Simulation summary

compound & theory & remark & σ(εKS) of the filled defect level over sites, charge -1, OH group with two trapped electrons nearby [eV] \\
\hline
H_i in a-In-Sn-O (In:Sn = 9:1) & HISS & a learned potential made the glass; not checked against measurements; leaves out levels buried in the valence band; some of its traps are shallow in r2SCAN, and may ionise in a larger cell & 0.61 \\